crystal & system & method & remark & lower bound on log10 of the oxidized Mo:SiO$_{2}$ uptake-rate ratio at 150 °C & lower bound on log10 of the oxidized Mo:SiO$_{2}$ uptake-rate ratio at 250 °C & lower bound on log10 of the oxidized Mo:SiO$_{2}$ uptake-rate ratio at 350 °C & upper limit of log10 of the uptake rate on oxidized Mo over that on SiO$_{2}$ at 150 °C & upper limit of log10 of the uptake rate on oxidized Mo over that on SiO$_{2}$ at 250 °C & upper limit of log10 of the uptake rate on oxidized Mo over that on SiO$_{2}$ at 350 °C \\
\hline
Mo native oxide (a-MoO$_{3}$ model, OH density 4.1 nm⁻²) versus a-SiO$_{2}$ (OH density 4.1 nm⁻²) & initial uptake of bis(ethylbenzene)molybdenum with no inhibitor, precursor at 10 Pa & transition-state theory on r²SCAN+rVV10 (no better than guessing on published processes) & this method missed its lab check on sticking probabilities; first steps on ideal surfaces, not a film's selectivity; one patch of a glass that a learned potential made; the limits are for a further step that takes 1 s or no time; the slab has a lower form; this approach missed its lab check on selectivity; uptake on SiO2 is rough; uptake on oxidised Mo may be too high & 5.9 & 5.9 & 5.9 & 7.4 & 9.7 & 11.3 \\